## Na2Ag2TiSe4 (C222, No. 21)
HSE results
theoretical minimum direct band gap: 2.070 eV
hole effective mass m_h* harmonically averaged over directions: 0.626 mₑ